DFT results

Crystal, Space group, System, Method, Density of states within about 0.4 eV of the Fermi energy [states/eV per atom]
RhIn₅, I4/mcm, -, HSE, 0.361
ZrMo3S6Te2, P3m1, -, MS-PBEl, 0.207
Y₃Pd₃Ag₂, P6₃/mcm, "neutral Y_{Pd} defect, 32 atoms per supercell", r²SCAN, 0.593
SrAgCu₂Sb₂, P-3m1, "Hf_{Sr} defect, 1 out of 4", HSEsol, 0.225